Mg2ZrTaN4 in Imma, Imma order with 62% unlike pairs; r2SCAN+SOC; calculated band-gap energy 0.0 eV
FeRh₂S₄ in P1̄, -1% uniaxial strain along [001]; r2SCAN meta-GGA; calculated band-gap energy 0.0 eV
Pb₆ZnSTe₆ in R3m; HSE06 hybrid DFT; calculated band-gap energy 0.7 eV
Fe₃CoMn₂ in C2/m, -0.8% biaxial strain in the (001) plane; GGA-PBEsol (remark: doubtful); calculated band-gap energy 0.0 eV